First-principles data

crystal	space group	system	theory	remark	result	measured
marcasite-type iron diselenide	-	-	HSE06	-	calculated band gap 1.5 eV	band gap = 1.0 eV (orthorhombic)
nickel disilicide (NiSi2)	Fm-3m	-	PBE	-	density of states N(E) averaged over approximately EF ± 0.4 eV 0.288 states/eV per atom	-
molybdenum ditelluride (MoTe2)	-	2D form, double layer, 180° relative rotation, Te facing a hollow of the other layer	LDA (VWN)	-	calculated smallest valence-to-conduction band gap at the same k-point 1.100 eV	-
HfTiCN	C2/m	(1,1) superlattice	r2SCAN+rVV10	doubtful: it includes the strain energy of another functional's geometry	enthalpy of formation -1.6 eV per atom	-
SrAl4	I4/mmm	-	r2SCAN+rVV10	-	density of states N(E) averaged over approximately EF ± 0.4 eV 0.251 states/eV per atom	-
TmFe2SiGe	I4mm	1 + 1 superlattice	PBE	-	enthalpy of formation -0.5 eV per atom	-
W3Re	P4_2/mmc	-	PBE	-	density of states N(E) averaged over approximately EF ± 0.4 eV 0.700 states/eV per atom	-
Cr2Se2Te	-	sheet, two layers, parallel, Te over a deeper Se	r2SCAN+rVV10	-	largest on-site spin moment 3.251 Bohr magnetons	-